DFT results

SCAN0 gives Rh₂As₂TeSe (No. 4) an energy of mixing from RhAsTe and RhAsSe in the P213 structure of 25.70 meV/atom.